{"formula": "CsCl-type silver(I) bromide", "sg": "Pm3̄m, #221", "xc": "r²SCAN", "energy difference ΔE vs. the rock salt (B1) structure [meV atom⁻¹]": 179.8}
{"formula": "zinc-blende table salt", "xc": "GGA-PBEsol", "remark": "doubtful: it includes the strain energy of another functional's geometry", "energy difference ΔE vs. the rock salt (B1) structure [meV atom⁻¹]": 101.5}
{"formula": "SnSe", "sg": "F-43m", "xc": "GGA-PBEsol", "energy difference ΔE vs. the rock salt (B1) structure [meV atom⁻¹]": 332.4}
{"formula": "germanium monosulfide", "sg": "F4̄3m, #216", "xc": "PET-MAD-S 1.6 (machine-learned potential)", "energy difference ΔE vs. the rock salt (B1) structure [meV atom⁻¹]": 272.4}
{"formula": "zinc-blende cadmium telluride", "xc": "r²SCAN", "energy difference ΔE vs. the rock salt (B1) structure [meV atom⁻¹]": -169.8}
{"formula": "anti-NiAs-type niobium mononitride", "case": "optimized from the NiAs prototype", "xc": "PET-OMAD-S (machine-learned potential)", "energy difference ΔE vs. the rock salt (B1) structure [meV atom⁻¹]": 0.50}
{"formula": "B4 magnesia", "xc": "GGA-PBE", "energy difference ΔE vs. the rock salt (B1) structure [meV atom⁻¹]": 69.85}
{"formula": "B2 silver(I) chloride", "xc": "AM05", "remark": "doubtful: it includes the strain energy of another functional's geometry", "energy difference ΔE vs. the rock salt (B1) structure [meV atom⁻¹]": 130.1}
{"formula": "germanium antimonide", "sg": "F4̄3m, #216", "xc": "LDA", "remark": "doubtful", "energy difference ΔE vs. the rock salt (B1) structure [meV atom⁻¹]": 254.0}
{"formula": "lead(II) selenide", "sg": "P6₃/mmc, #194", "xc": "LDA", "remark": "doubtful: it includes the strain energy of another functional's geometry", "energy difference ΔE vs. the rock salt (B1) structure [meV atom⁻¹]": 56.49}
{"formula": "germanium monotelluride", "sg": "P6₃mc, #186", "xc": "GGA-PBE", "remark": "doubtful: it includes the strain energy of another functional's geometry", "energy difference ΔE vs. the rock salt (B1) structure [meV atom⁻¹]": 99.60}
{"formula": "zinc-blende lithium bromide", "xc": "GGA-PBEsol", "energy difference ΔE vs. the rock salt (B1) structure [meV atom⁻¹]": 18.49}